Simulation summary

PET-OMAD-S (machine-learned potential) predicts that an atomically thin sheet of MoReS4 (-1.6% biaxial strain in its plane) has a lowest zone-center optical phonon frequency (negative if imaginary) of 108.1 1/cm.

r2SCAN meta-GGA predicts that SiGe (P1, triclinic) has a lowest zone-center optical phonon frequency (negative if imaginary) of 102.7 1/cm.

PET-MAD-S 1.6 (machine-learned potential) predicts that Sc2GaN3 (P-3m1, trigonal) has a lowest zone-center optical phonon frequency (negative if imaginary) of 117.1 1/cm.

SevenNet-l3i5 (machine-learned potential) gives PdIr3Ge2Si2 (Pm) a lowest zone-center optical phonon frequency (negative if imaginary) of 69.61 1/cm.

PET-OMat-S (machine-learned potential) predicts that W6PtPd (P4/mmm, tetragonal) has a lowest zone-center optical phonon frequency (negative if imaginary) of 98.41 1/cm.

DFT-LDA predicts that Sn2ZrTiO6 (P4mm, tetragonal) has a lowest zone-center optical phonon frequency (negative if imaginary) of -74.56 1/cm, a mean electronic dielectric constant ε∞ of 7.147 and a long-wavelength refractive index n∞ averaged over polarisation directions of 2.673.

r2SCAN meta-GGA predicts that potassium tetrachloropalladate(II) (K2PdCl4) (P4/mmm, tetragonal) (+0.75% biaxial strain in the (001) plane) has a lowest zone-center optical phonon frequency (negative if imaginary) of 87.17 1/cm.

SevenNet-0 (machine-learned potential) predicts that Hf4TiCN4 (R3m, rhombohedral) has a lowest zone-center optical phonon frequency (negative if imaginary) of 67.58 1/cm.

DFT (PBEsol) gives indium germanate (In2Ge2O7) (Fd-3m, cubic) a lowest zone-center optical phonon frequency (negative if imaginary) of 57.27 1/cm, a mean electronic dielectric constant ε∞ of 4.771, a long-wavelength refractive index n∞ averaged over polarisation directions of 2.184 and a refractive index difference ne − no of 0.000.

PET-OMAD-S (machine-learned potential) predicts that HfV3Si4 (Pmm2, orthorhombic) has a lowest zone-center optical phonon frequency (negative if imaginary) of 98.19 1/cm.

PET-OMat-S (machine-learned potential) predicts that ScBN2 (P-6m2, hexagonal) has a lowest zone-center optical phonon frequency (negative if imaginary) of -697.6 1/cm.

DFT (PBEsol) gives In2GaAlSb4 (R3m) a lowest zone-center optical phonon frequency (negative if imaginary) of 29.89 1/cm.

DFT-LDA predicts that Al3P2As (P3m1) has a lowest zone-center optical phonon frequency (negative if imaginary) of 75.98 1/cm.

PET-OMAD-S (machine-learned potential) gives L12 Pt3Pb a lowest zone-center optical phonon frequency (negative if imaginary) of 83.42 1/cm.

MACE-MPA-0 (machine-learned potential) gives Pb2TiHfO6 (P4/mmm, tetragonal) a lowest zone-center optical phonon frequency (negative if imaginary) of -200.5 1/cm.

r2SCAN meta-GGA gives yttrium tantalate (YTaO4) (P-4m2, tetragonal) a lowest zone-center optical phonon frequency (negative if imaginary) of -179.8 1/cm.

DFT-LDA gives marcasite-type iron diselenide (Pnnm, orthorhombic) (+3% uniaxial strain along [001], other dimensions held) (remark: doubtful) a lowest zone-center optical phonon frequency (negative if imaginary) of 154.2 1/cm.

DFT (PBEsol) predicts that Au2PdSn (P-6m2, hexagonal) has a lowest zone-center optical phonon frequency (negative if imaginary) of 87.34 1/cm.

PET-OMat-S (machine-learned potential) gives NiPb2 (Pnnm, orthorhombic) a lowest zone-center optical phonon frequency (negative if imaginary) of 35.82 1/cm.

DFT (PBE) predicts that Mg2ZrSnO6 (P4/mmm, tetragonal) has a lowest zone-center optical phonon frequency (negative if imaginary) of -297.4 1/cm.

DFT (PBEsol) predicts that GaInO3 (R3c) has a lowest zone-center optical phonon frequency (negative if imaginary) of 133.7 1/cm and a mean electronic dielectric constant ε∞ of 4.784.

PET-OMat-S (machine-learned potential) gives an atomically thin sheet of tungsten disulfide (WS2) a lowest zone-center optical phonon frequency (negative if imaginary) of 287.6 1/cm.

DFT (PBE) predicts that anatase-type ZrO2 (I41/amd) has a lowest zone-center optical phonon frequency (negative if imaginary) of 132.8 1/cm and a mean electronic dielectric constant ε∞ of 4.437. Measurements on ZrO2 (phase not stated) find an electronic permittivity of 4.8 (from refractive index squared).

PET-OMat-S (machine-learned potential) predicts that a sheet of InS has a lowest zone-center optical phonon frequency (negative if imaginary) of 35.83 1/cm.